First-principles data

| Formula | Space group | Case | Method | Remark | Result |
|---|---|---|---|---|---|
| 6H-CaAlSi | P63/mmc | r2SCAN structure | LAK | - | ρ₀λ product along a (constant mean free path approximation) 18.4 ×10⁻¹⁶ Ω m²; product of bulk resistivity and electron mean free path for current along c, with constant mean free path 63.1 ×10⁻¹⁶ Ω m²; ρλ product (constant mean free path, from the direction-averaged conductivity) 24.1 ×10⁻¹⁶ Ω m² |
| Pd5TlP (palladium thallium phosphide) | P4/mmm | after r2SCAN structural relaxation | LAK | - | ρ₀λ product along a (constant mean free path approximation) 39.4 ×10⁻¹⁶ Ω m²; product of bulk resistivity and electron mean free path for current along c, with constant mean free path 24.6 ×10⁻¹⁶ Ω m²; ρλ product (constant mean free path, from the direction-averaged conductivity) 32.8 ×10⁻¹⁶ Ω m² |
| Zr5Sb3S | P63/mcm | r2SCAN structure | LAK | - | ρ₀λ product along a (constant mean free path approximation) 32.9 ×10⁻¹⁶ Ω m²; product of bulk resistivity and electron mean free path for current along c, with constant mean free path 15.9 ×10⁻¹⁶ Ω m²; ρλ product (constant mean free path, from the direction-averaged conductivity) 24.2 ×10⁻¹⁶ Ω m² |
| intermetallic LiRuIn2 | Fm-3m | - | HSE06 | not checked against measurements | resistivity–mean free path product, constant-λ approximation 9.73 ×10⁻¹⁶ Ω m² |
| La2B3Br | P-6m2 | r2SCAN structure | r2SCAN with spin–orbit coupling | - | ρ₀λ product along a (constant mean free path approximation) 40.9 ×10⁻¹⁶ Ω m²; product of bulk resistivity and electron mean free path for current along c, with constant mean free path 43.0 ×10⁻¹⁶ Ω m²; ρλ product (constant mean free path, from the direction-averaged conductivity) 41.6 ×10⁻¹⁶ Ω m² |
| Ti2C | Fd-3m | r2SCAN structure | LAK | - | resistivity–mean free path product, constant-λ approximation 25.6 ×10⁻¹⁶ Ω m² |
| intermetallic Pd2Be | I4/mmm | - | TASK | not checked against measurements | ρ₀λ product along a (constant mean free path approximation) 8.89 ×10⁻¹⁶ Ω m²; product of bulk resistivity and electron mean free path for current along c, with constant mean free path 9.71 ×10⁻¹⁶ Ω m²; direction-averaged ρ₀λ product (constant mean free path approximation) 9.15 ×10⁻¹⁶ Ω m² |
| BaRu2Ge2 (barium ruthenium germanide) | Fddd | crystal structure from r²SCAN, cell edges a, b, c in order of increasing length | PBEsol | - | ρ₀λ product along a (constant mean free path approximation) 47.2 ×10⁻¹⁶ Ω m²; product of bulk resistivity and electron mean free path for current along b, with constant mean free path 36.0 ×10⁻¹⁶ Ω m²; product of bulk resistivity and electron mean free path for current along c, with constant mean free path 81.9 ×10⁻¹⁶ Ω m²; ρλ product (constant mean free path, from the direction-averaged conductivity) 49.0 ×10⁻¹⁶ Ω m² |